DFT results

With GGA-PBE, we obtain for InN3Sc2 in I4/mmm (in the unit cell of YSc2N3) a mean distance to the nearest neighbour of 2.260 Å and a mean distance from the In site to its 6 nearest neighbours of 2.358 Å.

Calculations on CdHg2Te4Zn in P-42m (uniaxial strain ε = +1% along [001]) with DFT-LDA yield a lowest optical phonon at the zone centre (negative if imaginary) of 20.59 cm⁻¹.

Calculations on Co2Pt3Si10 in I4/mmm with GGA-PBEsol yield a formation energy of -0.54 eV per atom.

With HSE06@PBE, we obtain for WMoSeTe3 in P3m1 (+1% biaxial strain in the (0001) plane, other dimensions held) (remark: doubtful: the step to a band edge, which was taken from another method's bands, may not hold here) a computed band gap of 1.03 eV.

With GGA-PBE, we obtain for CuPt-ordered Ga2PAs in R3m a formation energy of -0.38 eV per atom.

Calculations on MgFeCr4O8 in Imm2 (-1.5% uniaxial strain along [100]) with GGA-PBEsol (remark: doubtful) yield a density of states within about 0.4 eV of the Fermi level of 0.231 states/eV per atom and a spin polarisation near the Fermi level of -97.74 %.

Calculations on CCo4Mn4N in P4/mmm with r²SCAN yield a density of states at the Fermi level of 0.342 states/eV per atom, a spin polarisation near the Fermi level of -24.93 % and a largest spin moment on one atom of 3.050 μB.

Calculations on Sc2TaNbSe6 in R3 (at 0.5 GPa) with GGA-PBE yield a change in volume of -0.860 %.

With PET-MAD-S 1.6 (machine-learned potential), we obtain for BF4InTe in F-43m (remark: without LO-TO splitting) a highest zone-center phonon frequency of 1047 cm⁻¹.

Calculations on monoclinic potassium hexabromostannate(IV) (-1% (001) biaxial strain) with r²SCAN yield a longest distance from Sn to its first shell of neighbours of 2.632 Å and a strain normal to the (001) plane of 1.105 %.

With GGA-PBE, we obtain for 4H-carborundum (pressurized to 15 GPa) a lowest optical phonon at the zone centre (negative if imaginary) of 190.2 cm⁻¹ and a mean electronic relative permittivity of 6.978. Measurements on SiC (4H, P63mc) at ambient pressure find an electronic permittivity of 6.56 (in the basal plane).

Calculations on Al2Zn in P-3m1 (-2% (0001) biaxial strain) with GGA-PBE (remark: doubtful: the k-mesh, or the interpolation on it, may be too coarse) yield a lattice constant c of 7.064 Å, a density of 4.224 g/cm³, a longest distance from Zn to its first shell of neighbours of 2.836 Å and a strain normal to the (0001) plane of 1.049 %.

With DFT-LDA, we obtain for AsClV in P3m1 (+3% (0001) biaxial strain) a computed band gap of 0.00 eV.

Calculations on fcc titanium with TPSS yield an elastic constant C44 of 63.28 GPa.

With MACE-MPA-0 (machine-learned potential), we obtain for Pb2SeTe in P-4m2 a volume of 44.4 Å³ per atom.

With GGA-PBEsol, we obtain for a sheet of MoS4Zr a lattice constant a of 3.300 Å, a lattice constant b of 5.841 Å, a mean distance to the nearest neighbour of 2.437 Å, a height between the outermost atoms of 3.185 Å, a shortest distance from Zr to its first shell of neighbours of 2.513 Å and a longest distance from Zr to its first shell of neighbours of 2.594 Å.

With PBE+D3(BJ), we obtain for SnTe4Zr in P2/m (uniaxial strain ε = +3% along [001]) a volume of 30.8 Å³ per atom.

With PET-OMat-S (machine-learned potential), we obtain for β-cobalt monoaluminide a volume of 11.6 Å³ per atom.

Calculations on As2Pt2Sr in P4/nmm with GGA-PBE yield a density of states within about 0.2 eV of the Fermi level of 0.555 states/eV per atom.

Calculations on AlCo2Cu in P-6m2 with MACE-MPA-0 (machine-learned potential) yield a volume of 11.7 Å³ per atom.

With GGA-PBE, we obtain for TiO2-II in Pbcn (remark: doubtful) a mean electron effective mass of 2.02 electron masses. In experiments on TiO2 (anatase, I41/amd), the electron mass is 1 m_e (smallest effective mass, slightly oxygen-deficient).

Calculations on PtReTe4 in P2/m with rev-vdW-DF2 yield a density of states within about 0.2 eV of the Fermi level of 0.670 states/eV per atom, a spin polarisation near the Fermi level of 9.59 % and a largest spin moment on one atom of 0.569 μB.

With rVV10, we obtain for Mo3O12W in Pm (uniaxial strain ε = +1.5% along [100]) a hole mass (harmonic mean over directions) of 1.823 m_e, an energy relative to the unstrained cell of 1.300 meV/atom and a uniaxial stress, positive in tension of 2.045 GPa.

Calculations on CoFe3Ni4Pd4 in Pmm2 (-0.8% (001) biaxial strain) with GGA-PBEsol yield a longest distance from Co to its first shell of neighbours of 2.566 Å and a strain normal to the (001) plane of 0.833 %.